DFT results

Co1 Hf1 Pt1 Rh1 in Pmmm; r²SCAN; avg. Bader charge (Hf): 1.80 e; avg. Bader charge (Co): 0.10 e; avg. Bader charge (Rh): -0.71 e; avg. Bader charge (Pt): -1.19 e
Br6 In2 Na1 Sc1 in R3; r2SCAN+rVV10; conduction-band effective mass: 4.40 m0
Mo1 P1 Ti1 in P-62m; r²SCAN; second-order elastic constant C11: 386 GPa; second-order elastic constant C12: 171 GPa; second-order elastic constant C13: 131 GPa; second-order elastic constant C33: 344 GPa; second-order elastic constant C44: 130 GPa
Au1 K1 S1 in Cmcm; r2SCAN+rVV10; splitting of the top two valence bands: 0.70 eV
Mg1 Sc2 Zn2 in P4/mbm; r²SCAN; bare plasma frequency ωpl: 3.51 eV; r.m.s. Fermi speed: 3.98 ×10⁵ m/s; ρ0λ product: 16.6 ×10⁻¹⁶ Ω m²; lowest plasma frequency ωp: 2.65 eV; plasma frequency along the direction where it is highest: 4.78 eV; electrical resistivity times electron mean free path (ρ·λ) for transport along the best axis: 9.00 ×10⁻¹⁶ Ω m²
Cu2U3O8(CO3)2(OH)2·4H2O in P-1; r2SCAN+rVV10; magnetic moment on the copper atom: 0.72 μB
Au1 Cu1 Sc2 in P4/mmm; r²SCAN; Vzz at the Sc nucleus: 0.90 ×10²¹ V/m²; EFG asymmetry parameter η at the Sc site: 0.86; modulus of the scandium nuclear quadrupole coupling e²Qq/h: 4.78 MHz; Sc NQR frequency ν_NQR (highest line): 0.941 MHz; Vzz at the Cu nucleus: -1.03 ×10²¹ V/m²; EFG asymmetry parameter η at the Cu site: 0.00
Cr1 Mn1 N2 in P63/mmc; r²SCAN; bare plasma frequency ωpl: 2.31 eV; r.m.s. Fermi speed: 2.80 ×10⁵ m/s; ρ0λ product: 26.4 ×10⁻¹⁶ Ω m²; lowest plasma frequency ωp: 2.06 eV; plasma frequency along the direction where it is highest: 2.43 eV; electrical resistivity times electron mean free path (ρ·λ) for transport along the best axis: 23.5 ×10⁻¹⁶ Ω m²
Ag1 Al3 Ni2 in P4/mmm; r²SCAN; bulk modulus K: 143 GPa
Ba5 Ga4 La3 O16 in P1; r²SCAN; volume: 15.8 Å3/atom
Bi1 O6 Sr1 Te1 in P-31c; r²SCAN; avg. Bader charge (Sr): 1.71 e; avg. Bader charge (Bi): 2.22 e; avg. Bader charge (Te): 3.39 e; avg. Bader charge (O): -1.22 e
Ga3 Ir2 Rh1 in P4/mmm; r²SCAN; 4p orbital population per Ga atom (occupied states): 2.1; band center ε_4p − EF of occupied Ga states: -5.48 eV
C1 V3 in Cmcm; r²SCAN; Fermi-level DOS projected onto V 3d orbitals (per eV per V atom): 0.57; Fermi-level DOS projected onto C 2p orbitals (per eV per C atom): 0.038
Al3 Cu2 Hf1 Ni1 Y2 in Amm2; r²SCAN; mean imaginary dielectric constant ε₂ due to interband transitions at wavelengths of 800 to 2500 nm: 30
Ca6SbAs3 in Cmc21; HSE06; calculated energy gap: 1.30 eV
Br11 Np2 Rb1 in Ibam; r2SCAN+U; 4p orbital population per Rb atom (occupied states): 6.0; Rb 4p-band center vs. VBM (occupied states): -9.81 eV; 6d orbital population per Np atom (occupied states): 2.4; 5f orbital population per Np atom (occupied states): 3.8; Np 5f-band center vs. VBM (occupied states): -1.37 eV; 4p orbital population per Br atom (occupied states): 5.2